Ga2OSTe [Imm2], substitutional I on the Te site (I_{Te}) (site 2 of 2), 1 in 6
functional: PBEsol
substitution energy: 0.90 eV

ThIr3B2 [P6/mmm], substitutional Ru on the Ir site (Ru_{Ir}), 1 in 18
functional: MACE-MPA-0 (machine-learned potential)
substitution energy: -0.06 eV

Al4TeSe2S [P3m1], substitutional Zn on the Al site (Zn_{Al}) (site 4 of 4), under +0.75% of biaxial strain in the (0001) plane (on the ordered crystal's own axes), 1 in 16
functional: MACE-MPA-0+D3(BJ) (machine-learned potential)
substitution energy: 0.54 eV

MgPb3O4 [P4mm], substitutional Sb on the Pb site (Sb_{Pb}) (site 3 of 3), 1 in 12
functional: LDA
remark: doubtful: it includes the strain energy of another functional's geometry
substitution energy: 0.51 eV

LiTi3S6 [P-3m1], substitutional Cl on the S site (Cl_{S}) (site 2 of 3), 1 in 18
functional: PBE+D3(BJ)
substitution energy: -0.60 eV

BP [I-4m2], Si substituting for P, under +1.6% of biaxial strain in the (001) plane, 1 in 16
functional: BLYP+D3(BJ)
remark: doubtful: it includes the strain energy of another functional's geometry
substitution energy: 1.86 eV

AlB3N4 [Pm], substitutional Hg on the Al site (Hg_{Al}), 1 in 4
functional: SevenNet-0 (machine-learned potential)
remark: doubtful: it includes the strain energy of another functional's geometry
substitution energy: 5.73 eV

monoclinic ZrO2 [P21/c], substitutional Ti on the Zr site (Ti_{Zr}), 1 in 8
functional: MACE-MPA-0 (machine-learned potential)
substitution energy: 1.40 eV

γ-HMnO2, substitutional N on the O site (N_{O}) (3-fold site), 1 in 16
functional: r2SCAN
substitution energy: 3.25 eV

Y2CH2 [P-3m1], substitutional N on the C site (N_{C}), 1 in 6
functional: PBE
remark: doubtful: it includes the strain energy of another functional's geometry
substitution energy: -2.87 eV

K2TiWO6 [Amm2], substitutional Cl on the O site (Cl_{O}) (next to 1 W), 1 in 18
functional: revPBE
remark: doubtful: it includes the strain energy of another functional's geometry
substitution energy: 1.67 eV

MgIn2S4 [I41/amd], substitutional Sn on the In site (Sn_{In}), 1 in 8
functional: r2SCAN
remark: doubtful: it includes the strain energy of another functional's geometry
substitution energy: 1.28 eV

Sr2HfTiO6 [I4/m], P substituting for O (4-fold site), 1 in 24
functional: revTPSS
remark: doubtful: it includes the strain energy of another functional's geometry
substitution energy: 7.60 eV

tetragonal Fe2B, substitutional Co on the Fe site (Co_{Fe}), 1 in 16
functional: r2SCAN
substitution energy: 0.01 eV

Ta6CN2 [P-31m], substitutional S on the N site (S_{N}), 1 in 6
functional: LDA
remark: doubtful: it includes the strain energy of another functional's geometry
substitution energy: 3.25 eV

InGaO3 [R32], substitutional Hg on the Ga site (Hg_{Ga}), 1 in 8
functional: MACE-MPA-0+D3(BJ) (machine-learned potential)
substitution energy: 4.67 eV

InScO3 [R3c], Pb substituting for In, 1 in 8
functional: PET-OMat-S (machine-learned potential)
substitution energy: 2.16 eV

SrSi2 [P4332], Al substituting for Si, 1 in 16
functional: PBE
remark: doubtful: it includes the strain energy of another functional's geometry
substitution energy: 0.09 eV

2H-AlN, substitutional Sn on the Al site (Sn_{Al}), 1 in 24
functional: PBE+D3(BJ)
remark: doubtful: it includes the strain energy of another functional's geometry
substitution energy: 5.36 eV

NbP [I41md], substitutional Se on the P site (Se_{P}), 1 in 18
functional: MACE-MPA-0 (machine-learned potential)
substitution energy: 1.24 eV

Bi2FeAlO6 [R3], substitutional Ru on the Fe site (Ru_{Fe}), 1 in 4
functional: r2SCAN
remark: not the ground state; doubtful: it includes the strain energy of another functional's geometry
substitution energy: 2.69 eV

HfCr3N4 [Pm-3m], substitutional Zr on the Cr site (Zr_{Cr}), 1 in 12
functional: MACE-MPA-0 (machine-learned potential)
remark: not the ground state
substitution energy: -2.78 eV

La3Sn4 [P21/m], substitutional Ge on the Sn site (Ge_{Sn}) (next to 7 La and 2 Sn), 1 in 16
functional: r²SCAN+rVV10
remark: doubtful: it includes the strain energy of another functional's geometry
substitution energy: 0.07 eV

CaN2 [I4/mmm], substitutional P on the N site (P_{N}), 1 in 16
functional: LAK
remark: doubtful: it includes the strain energy of another functional's geometry
substitution energy: 1.05 eV